1. Mo(NH2)(HI)I3 on Mo/N-terminated β-Mo2N(001): rev-vdW-DF2 (remark: the program warned about an electronic state; some starts fell apart, so it may be short-lived) nitrogen–hydrogen bond length in the adsorbate 1.03 angstrom